r2SCAN-L gives zirconium substituting for titanium (ZrTi) (next to 9 Pd and 5 Ti) in tetragonal Ti3Pd5 (space group P4/mmm) (sublattice concentration 1/12) an electronic density of states near the Fermi level (within about 0.4 eV) of 0.748 states/eV per atom.
r2SCAN+rVV10 predicts that trigonal SnNb2MoS8 (space group P3m1) (remark: doubtful) has an electronic density of states near the Fermi level (within about 0.4 eV) of 0.245 states/eV per atom.
DFT-r2SCAN predicts that zinc substituting for copper (ZnCu) (next to 6 Ag and 6 Cu) in rhombohedral CoAg3Cu4 (space group R3m) (6.25% Zn substitution) has an electronic density of states near the Fermi level (within about 0.4 eV) of 0.372 states/eV per atom, a spin polarization near EF of -32.65 %, a total spin moment per cell of 7.98 Bohr magnetons and a highest spin magnetic moment among all atomic sites of 2.059 Bohr magnetons.
DFT (LDA) gives hexagonal Ti3Ir2Ge3 (space group P-62m) (remark: doubtful: the average over energy may be far from the value at the Fermi level itself, and can even change the other way) an electronic density of states near the Fermi level (within about 0.4 eV) of 0.623 states/eV per atom.
DFT-PBEsol gives Cr substituting for V (site 1 of 4) in ZrTi3V8 (space group P3m1) (1 in 24) an electronic density of states near the Fermi level (within about 0.4 eV) of 1.657 states/eV per atom.
OFR2 gives neutral gold on the gallium site (AuGa) (4-fold site) in orthorhombic SrPdAuGa2 (space group Cmme) (30-atom simulation cell) an electronic density of states near the Fermi level (within about 0.4 eV) of 0.484 states/eV per atom.
DFT-r2SCAN gives orthorhombic Ni5Al (space group Pmmn) an electronic density of states near the Fermi level (within about 0.4 eV) of 0.943 states/eV per atom, a spin polarization near EF of -51.74 % and a highest spin magnetic moment among all atomic sites of 0.463 Bohr magnetons.
r2SCAN+rVV10 gives Al substituting for Mg (site 2 of 3) in Mg5RhCu4 (space group P4/mmm) (1 in 20) an electronic density of states near the Fermi level (within about 0.4 eV) of 0.301 states/eV per atom.